Calculated properties

Crystal & Symmetry & Method & Result \\
\hline
Ba8Pd3Pt & R-3m, No. 166 & r2SCAN+rVV10 & imaginary part of the interband dielectric function at 0.5 eV 37; imaginary part of the interband dielectric function at 0.75 eV 23; imaginary part of the interband dielectric function at 1 eV 18; imaginary part of the interband dielectric function at 1.25 eV 14; imaginary part of the interband dielectric function at 1.5 eV 11; imaginary part of the interband dielectric function at 2 eV 10 \\
Sc2IrAg & Fm-3m, No. 225 & DFT-r2SCAN & imaginary part of the interband dielectric function at 3 eV 9.1; imaginary part of the interband dielectric function at 5 eV 11 \\
Ni6InSb & Pmm2, No. 25 & DFT-r2SCAN & imaginary part of the interband dielectric function at 0.5 eV 76; imaginary part of the interband dielectric function at 0.75 eV 48; imaginary part of the interband dielectric function at 1 eV 35; imaginary part of the interband dielectric function at 1.25 eV 29; imaginary part of the interband dielectric function at 1.5 eV 24; imaginary part of the interband dielectric function at 2 eV 15 \\
Ti6Fe5Ru & Immm, No. 71 & DFT-r2SCAN & imaginary part of the interband dielectric function at 0.5 eV 19; imaginary part of the interband dielectric function at 0.75 eV 18; imaginary part of the interband dielectric function at 1 eV 18; imaginary part of the interband dielectric function at 1.25 eV 18; imaginary part of the interband dielectric function at 1.5 eV 22; imaginary part of the interband dielectric function at 2 eV 36 \\
TiMo5Ga2 & P-4m2, No. 115 & DFT-r2SCAN & imaginary part of the interband dielectric function at 0.5 eV 107; imaginary part of the interband dielectric function at 0.75 eV 66; imaginary part of the interband dielectric function at 1 eV 52; imaginary part of the interband dielectric function at 1.25 eV 41; imaginary part of the interband dielectric function at 1.5 eV 37; imaginary part of the interband dielectric function at 2 eV 29 \\
Ca2RhAl3 & R-3m, No. 166 & DFT-r2SCAN & imaginary part of the interband dielectric function at 0.5 eV 78; imaginary part of the interband dielectric function at 0.75 eV 52; imaginary part of the interband dielectric function at 1 eV 27; imaginary part of the interband dielectric function at 1.25 eV 30; imaginary part of the interband dielectric function at 1.5 eV 18; imaginary part of the interband dielectric function at 2 eV 14 \\
ScHf2Zn2 & Cmcm & DFT-r2SCAN & imaginary part of the interband dielectric function at 3 eV 15; imaginary part of the interband dielectric function at 5 eV 6.3 \\
MgAgAu4Zn2 & R-3m, No. 166 & DFT-r2SCAN & imaginary part of the interband dielectric function at 3 eV 4.6; imaginary part of the interband dielectric function at 5 eV 4.3 \\
LaRh2Zn2 & I4/mmm, No. 139 & DFT-r2SCAN & imaginary part of the interband dielectric function at 0.5 eV 16; imaginary part of the interband dielectric function at 0.75 eV 22; imaginary part of the interband dielectric function at 1 eV 27; imaginary part of the interband dielectric function at 1.25 eV 31; imaginary part of the interband dielectric function at 1.5 eV 26; imaginary part of the interband dielectric function at 2 eV 22 \\
BiAlSbO6 & P-31c, No. 163 & DFT-r2SCAN & imaginary part of the interband dielectric function at 3 eV 2.0; imaginary part of the interband dielectric function at 5 eV 0.78 \\
Mg7Zn2Ga2 & C2/m, No. 12 & DFT-r2SCAN & imaginary part of the interband dielectric function at 3 eV 6.5; imaginary part of the interband dielectric function at 5 eV 1.4 \\
LaIrZn2 & R3m, No. 160 & DFT-r2SCAN & imaginary part of the interband dielectric function at 3 eV 12; imaginary part of the interband dielectric function at 5 eV 6.2 \\
HfTaZn4 & F-43m, No. 216 & DFT-r2SCAN & imaginary part of the interband dielectric function at 3 eV 11; imaginary part of the interband dielectric function at 5 eV 10 \\
MgTaRuRh & F-43m, No. 216 & DFT-r2SCAN & imaginary part of the interband dielectric function at 3 eV 23; imaginary part of the interband dielectric function at 5 eV 12 \\
PdCu7 & Fm-3m, No. 225 & DFT-r2SCAN & imaginary part of the interband dielectric function at 0.5 eV 101; imaginary part of the interband dielectric function at 0.75 eV 74; imaginary part of the interband dielectric function at 1 eV 24; imaginary part of the interband dielectric function at 1.25 eV 17; imaginary part of the interband dielectric function at 1.5 eV 14; imaginary part of the interband dielectric function at 2 eV 13 \\
La4SiAs2Se & P2/m, No. 10 & r2SCAN+rVV10 & imaginary part of the interband dielectric function at 0.5 eV 24; imaginary part of the interband dielectric function at 0.75 eV 18; imaginary part of the interband dielectric function at 1 eV 12; imaginary part of the interband dielectric function at 1.25 eV 9.7; imaginary part of the interband dielectric function at 1.5 eV 8.9; imaginary part of the interband dielectric function at 2 eV 7.7 \\